Calculated properties

[r²SCAN] amorphous InGaZnO4 generated with a cooling rate of 270 K/ps, In atom (neighbours O at 2.00, 2.10, 2.12, 2.18 and 2.22 Å; nearest metal Ga at 3.06 Å; 2.76 Å from the defect) at interstitial H (charge +1; as a hydroxyl; nearest metals Zn at 2.5 Å, In at 2.8 Å, In at 2.8 Å, Ga at 3.0 Å and In at 3.1 Å) (remark: not checked against measurements; a learned potential made the glass; without the cell's charged background, about 0.2 eV higher per unit of positive charge; with the core hole its sign may differ): In 1s XPS binding energy shift (initial-state approximation) referenced to the mean of all In sites in the defect-free film = 0.11 eV, In 1s BE shift (initial state only, same atom, defective minus pristine) = 0.58 eV
[r²SCAN] amorphous In2O3, In atom (with a share of the trapped electrons; neighbours O at 2.10, 2.16, 2.25 and 2.43 Å; nearest metal In at 2.86 Å; 1.75 Å from the defect) at an O vacancy (charge 0; the missing O was bonded to 3 In; nearest metals In at 1.8 Å, In at 1.8 Å, In at 2.5 Å, In at 3.4 Å and In at 3.7 Å) (remark: not checked against measurements; a learned potential made the glass; with the core hole its sign may differ): In 1s XPS binding energy shift (initial-state approximation) referenced to the mean of all In sites in the defect-free film = 0.62 eV, In 1s BE shift (initial state only, same atom, defective minus pristine) = 0.51 eV
[r²SCAN] amorphous 3:1:2 indium-gallium-zinc oxide, In atom (bonded to 5 O; 3.91 Å from the defect) at interstitial H (charge +1; as a hydroxyl; nearest metals Zn at 2.5 Å, In at 2.5 Å, Zn at 2.7 Å, In at 2.8 Å and Ga at 3.5 Å) (remark: not checked against measurements; a learned potential made the glass; includes a lasting rearrangement of the glass; without the cell's charged background, about 0.2 eV higher per unit of positive charge; with the core hole its sign may differ): In 1s XPS binding energy shift (initial-state approximation) referenced to the mean of all In sites in the defect-free film = 0.10 eV, In 1s BE shift (initial state only, same atom, defective minus pristine) = -0.25 eV
[r²SCAN] amorphous 4:2:3 indium-gallium-zinc oxide, In atom (bonded to 5 O; to 6 O without the defect; 2.46 Å from the defect) at an O vacancy holding two H (charge +2; as one H on metal and a hydroxyl; the missing O was bonded to 1 In, 1 Ga and 2 Zn; nearest metals Ga at 1.8 Å, Zn at 2.1 Å, In at 2.5 Å, Zn at 2.9 Å and Zn at 3.5 Å) (remark: not checked against measurements; a learned potential made the glass; without the cell's charged background, about 0.2 eV higher per unit of positive charge; with the core hole its sign may differ): In 1s XPS binding energy shift (initial-state approximation) referenced to the mean of all In sites in the defect-free film = 0.09 eV, In 1s BE shift (initial state only, same atom, defective minus pristine) = 0.16 eV
[r²SCAN] amorphous indium gallium oxide with an atomic In:Ga ratio of 3:1, In atom (bonded to 5 O; 2.83 Å from the defect) at an O vacancy (charge 0; the missing O was bonded to 3 In; nearest metals In at 1.8 Å, In at 2.2 Å, In at 2.3 Å, In at 2.8 Å and Ga at 3.8 Å) (remark: not checked against measurements; a learned potential made the glass; with the core hole its sign may differ): In 1s XPS binding energy shift (initial-state approximation) referenced to the mean of all In sites in the defect-free film = 0.07 eV, In 1s BE shift (initial state only, same atom, defective minus pristine) = 0.07 eV
[r²SCAN] amorphous 10:1:1 indium-gallium-zinc oxide, In atom (bonded to 5 O and 1 H; to 6 O without the defect; 2.31 Å from the defect) at an O vacancy holding one H (charge +1; as H on metal; the missing O was bonded to 4 In; nearest metals In at 2.2 Å, In at 2.2 Å, In at 2.3 Å, In at 2.3 Å and In at 3.4 Å) (remark: not checked against measurements; a learned potential made the glass; without the cell's charged background, about 0.2 eV higher per unit of positive charge; with the core hole its sign may differ): In 1s XPS binding energy shift (initial-state approximation) referenced to the mean of all In sites in the defect-free film = 0.25 eV, In 1s BE shift (initial state only, same atom, defective minus pristine) = 0.39 eV